Calculated properties

orthorhombic SnAg2SrS4 in No. 23
functional: r²SCAN
incompressibility: 42 GPa

trigonal Pt3SnS4Se4 in No. 164
functional: rVV10
incompressibility: 49 GPa